IrRh2Co (#8) by r2SCAN -> mean Bader charge (Co) 0.47 e, mean Bader charge (Rh) -0.09 e, mean Bader charge (Ir) -0.29 e
Zr8Mg (#139) by r2SCAN -> mean Bader charge (Mg) 1.35 e, mean Bader charge (Zr) -0.16 e
In2ZnAg4Ca (#166) by r2SCAN -> mean Bader charge (Ca) 1.40 e, mean Bader charge (Ag) -0.48 e, mean Bader charge (Zn) 0.28 e, mean Bader charge (In) 0.11 e
Sn2Mg (#166) by r2SCAN -> mean Bader charge (Mg) 1.51 e, mean Bader charge (Sn) -0.76 e
ScBiSe3 (#11) by r2SCAN+rVV10 -> mean Bader charge (Bi) 1.15 e, mean Bader charge (Sc) 1.81 e, mean Bader charge (Se) -0.98 e
In2Pd3Ba (#63) by r2SCAN -> mean Bader charge (Ba) 1.33 e, mean Bader charge (Pd) -0.70 e, mean Bader charge (In) 0.39 e
Ta3TeI4Br3 (#156) by r2SCAN+rVV10 -> mean Bader charge (Ta) 1.36 e, mean Bader charge (Te) -0.48 e, mean Bader charge (I) -0.49 e, mean Bader charge (Br) -0.54 e
YbCuGe (P63/mmc) by r2SCAN -> mean Bader charge (Yb) 1.51 e, mean Bader charge (Cu) -0.45 e, mean Bader charge (Ge) -1.06 e
Li2O (Fm-3m) by r2SCAN -> mean Bader charge (Li) 0.87 e, mean Bader charge (O) -1.73 e
VAlKF6 (#74) by r2SCAN+U -> mean Bader charge (K) 0.94 e, mean Bader charge (Al) 2.64 e, mean Bader charge (V) 1.63 e, mean Bader charge (F) -0.87 e
AgAu5Zn8 (I-4) by r2SCAN -> mean Bader charge (Ag) -0.09 e, mean Bader charge (Au) -0.73 e, mean Bader charge (Zn) 0.47 e
RhTlCl6 (#5) by r2SCAN+rVV10 -> mean Bader charge (Tl) 1.33 e, mean Bader charge (Rh) 1.04 e, mean Bader charge (Cl) -0.40 e
Ir6RuV3 (#11) by r2SCAN -> mean Bader charge (V) 1.29 e, mean Bader charge (Ru) 0.11 e, mean Bader charge (Ir) -0.66 e
MoNpBaO6 (#5) by r2SCAN+U -> mean Bader charge (Ba) 1.70 e, mean Bader charge (Np) 2.76 e, mean Bader charge (Mo) 2.37 e, mean Bader charge (O) -1.14 e
c-Zr3N4 by r2SCAN -> mean Bader charge (Zr) 2.31 e, mean Bader charge (N) -1.73 e
Al3Zn5Y2 (#115) by r2SCAN -> mean Bader charge (Y) 1.63 e, mean Bader charge (Zn) -0.68 e, mean Bader charge (Al) 0.05 e